With DFT-HSE06, we obtain for CaAgGa3 [I-4m2] (on the lattice of CaMgGa3) a DOS within ~0.2 eV of EF of 0.319 states/eV per atom.

With r²SCAN+SOC, we obtain for Ag₂Zn₄AlSi [P-6m2, #187] a DOS within ~0.2 eV of EF of 0.281 states/eV per atom.

With DFT-HSE06, we obtain for Ta₄Mo [R-3m, #166] a DOS within ~0.2 eV of EF of 0.835 states/eV per atom, a Hill-averaged shear modulus GH of 78.11 GPa, an E_Hill of 209.1 GPa, an elastic constant C11 of 312.1 GPa, an elastic constant C12 of 178.9 GPa and an elastic constant C13 of 152.1 GPa.

With HSE12s+SOC, we obtain for HfW₂C₂ [Immm, #71] (lattice parameters set to TiW₂C₂ values) a DOS within ~0.2 eV of EF of 0.328 states/eV per atom.

With DFT-HSE06, we obtain for Sn₃Ge₂C [I-4m2, #119] (-2% axial strain in the [001] direction) a DOS within ~0.2 eV of EF of 0.038 states/eV per atom, a total energy per atom referenced to zero strain of 2.460 meV atom⁻¹ and a σ (uniaxial, tension positive) of -1.679 GPa.

Calculations on Hf₂ZrN [Cmmm, #65] with LAK yield a DOS within ~0.2 eV of EF of 0.412 states/eV per atom and a mean Fermi speed of 4.359 10⁵ m/s.

Calculations on Ti₂IrB₂ [P4/mbm, #127] with optB86b-vdW yield a DOS within ~0.2 eV of EF of 0.452 states/eV per atom.

Calculations on L12 NbZn₃ with HISS yield a DOS within ~0.2 eV of EF of 0.294 states/eV per atom and a mean Fermi speed of 6.488 10⁵ m/s.